Calculated properties

Cs1 H6 K2 N3 (Cm, No. 8) was studied in revTPSS (remark: doubtful: it includes the strain energy of another functional's geometry), where its alloy formation enthalpy from the Cm parent compounds CsH₂N and KH₂N equals 3.484 meV atom⁻¹.